First-principles data

TaPt2Al5 in Fmmm by r²SCAN (remark: doubtful: a reported test of magnetic order or of stability may not show what is said of it) → unit cell dimension a 5.563 Å, cell length b 5.564 Å, c-axis lattice parameter 15.82 Å
CsRbTlBi in Imm2 by PET-OMat-S (machine-learned potential) → volume 47 Å³/atom
CsRbPdH4 in I-4m2 by r²SCAN → E_f -0.3 eV per atom
Ba6PdAg5 in C2/m, neutral Ag vacancy (next to 4 Ag, 8 Ba and 2 Pd), 36-atom cell, from the pure elements by PET-MAD-S 1.6 (machine-learned potential) → defect formation enthalpy ΔHf 0.6 eV
SrAu2Cu(10-10) slab in R-3m, 5.1 Å film by SevenNet-l3i5 (machine-learned potential) → surface energy γ 0.7 J/m^2
Sc2ZrO(11-20) slab in P63/mmc, 6.3 Å film by GGA-PBEsol → surface energy γ 1.6 J/m^2
Na2CdSnS4 in I-4 by HSE → calculated Eg 3.0 eV
Au3Sn2Ge2 in C2/m, (001) surface, 6.2 Å film by HSE → WF 4.2 eV